DFT results

* chalcopyrite MgSiAs2 (space group I-42d), Si_Mg: r2SCAN with HSE06 band edges (+1/+2) level relative to the valence band maximum 0.95 eV, (+1/+2) level's depth below the conduction band minimum 0.86 eV, (0/+1) level relative to the valence band maximum 1.24 eV, donor ionization energy (0/+1) 0.56 eV
* Al7C3N3 (space group P63mc), V_N^×, 2b site (1/3, 2/3, 0.98), N-rich conditions: DFT-r2SCAN ΔE_f 4.38 eV
* Mg3Au (space group P63/mmc), (10-11) slab, Mg-terminated, with 2 Mg beneath: DFT-r2SCAN E_surf 0.99 J/m2
* CuCo3(PO4)4 (space group Pm), (010) slab, O-terminated, with O and CuCoP2O4 beneath, from the bulk band edges: DFT-r2SCAN VBM depth below vacuum 8.32 eV
* AgMg2InSe4 (space group I-42m), Fe_Mg, at the allowed chemical potentials that minimize its formation energy: r2SCAN+rVV10 with HSE06 band edges defect formation energy at the valence band maximum (q = +1) -0.62 eV, defect formation energy at the valence band maximum (q = 0) 0.31 eV, defect formation energy at the valence band maximum (q = -1) 2.76 eV
* NiCo4VS8 (space group R3m), neutral S vacancy, site 9b at 0.18 0.82 0.2, S-rich: DFT-r2SCAN E_f (unrelaxed) 3.03 eV, change in total magnetization 0.0 Bohr magnetons
* A7 Sb, (01-12) slab, Sb-terminated, with Sb beneath: r2SCAN+rVV10 outward relaxation of surface Sb atoms relative to the slab center -0.28 Å
* CaIn2F8 (space group C2/m), Ca_In: DFT-HSE06 acceptor ionization energy (−1/0) 1.80 eV, (−1/0) level's depth below the conduction band minimum 5.10 eV
* PtAlTe4 (space group C2/m): r2SCAN+rVV10 ΔH_f -0.39 eV/atom
* Li2ZnSnSe4 (space group Pc), V_Se, Wyckoff position 2a (0.87, 0.35, 0.75): r2SCAN with HSE06 band edges (remark: further charges may be stable) zero-phonon line energy E_ZPL for capture of an electron by the defect with charge +1 1.80 eV, Franck–Condon shift for electron capture at charge +1 0.74 eV, ⟨ħω⟩ (e⁻ capture, initial q = +1) 21 meV, lower bound to the Huang-Rhys S factor for electron capture at a centre in charge state +1 34.8, classical NMP barrier (e⁻ capture, initial charge state +1) 0.39 eV, PL peak position for radiative electron capture by the +1 charge state 1.07 eV
* Sr2Ca(PO4)2 (space group R-3m), (01-15) surface, ending in O over 2 O: DFT-r2SCAN E_surf 0.79 J/m2
* ZnFe0.5V1.5O4 (space group I41/a), random-alloy phase: r2SCAN+U ΔH_f -2.18 eV/atom